Computed values

Task: estimate the r2SCAN result for an In atom (bonded to 5 O; 3.53 Å from the defect) at interstitial H (charge +1; as a hydroxyl; nearest metals In at 2.5 Å, In at 2.6 Å, In at 2.7 Å, Zn at 2.9 Å and Ga at 3.2 Å) in amorphous InGaZnO4 of low density (4.75 g/cm³) (remark: not checked against measurements; a learned potential made the glass; without the cell's charged background, about 0.2 eV higher per unit of positive charge; with the core hole its sign may differ).
Answer: initial-state chemical shift of the In 1s binding energy from its mean in the defect-free film 0.07 eV and defect-induced initial-state shift in the In 1s binding energy of the same atom 0.04 eV